According to r2SCAN+SOC, the (10-10) surface of Pd3AgCu2 (P-3m1) (9.4 Å film) has a work function of 4.75 eV. According to DFT-HSE06, the (0001) face of ordered YGa₁.₅Al₁.₅ (R3̄m) (9.3 Å thin film) (remark: doubtful: it includes the strain energy of another functional's geometry) has a surface energy of 1.12 J/m2. At the WC level, the (101̄0) face of palladium copper germanide Pd₆Cu₂Ge (P6̄2m) (12.5 Å thin film) shows a work function of 4.78 eV. At the DFT-PBEsol level, a thin (001)-oriented layer of Sc-Zr-Bi compound ScZrBi (around 8 Å in thickness, indices relative to the ordered structure's axes, outermost Sc exchanged for Hf) shows a work function of 3.60 eV. According to DFT (LDA), the (110) face of Hf-Ru-Sn compound Hf₄Ru₅Sn (P4/mmm) (9.1 Å thin film) (remark: doubtful) has a density of states within about 0.2 eV of the Fermi level of 0.630 states/eV per atom. At the AM05 level, neutral Mg on the Sc site (Mg_Sc) in Mg-Sc-Pd compound MgScPd₆ (P4/mmm) (supercell size: 32 atoms) shows a density of states within about 0.4 eV of the Fermi level of 0.848 states/eV per atom. According to rMS-RPBEl, Hf-site Nb (Nb_Hf) in hafnium sulfide Hf₂S (P6₃/mmc) (1 out of 16) has a density of states within about 0.4 eV of the Fermi level of 0.512 states/eV per atom. At the DFT-HSE06 level, the (001) surface of Sc4FeTe (C2/c) (5.1 Å film) (remark: doubtful: it includes the strain energy of another functional's geometry) shows a surface energy of 1.15 J/m2.